At the r²SCAN+rVV10 level, a Hg dopant on an Al site (6-fold site) in Al7Nb6 in R-3m (1 out of 28) shows a substitution energy of 0.52 eV.

According to HSE06, the (101) facet of MoW2 in I4/mmm (11.9 Å thin film) has a density of states within about 0.2 eV of the Fermi level of 0.565 states/eV per atom.

At the HSE12s level, CdPb3Zr5 in P6_3/mcm shows a density of states within about 0.4 eV of the Fermi level of 0.640 states/eV per atom.

At the GAM level, the (10-10) surface of Zn6S5Se in P31m (17.2 Å film) shows an ionization energy of 6.10 eV.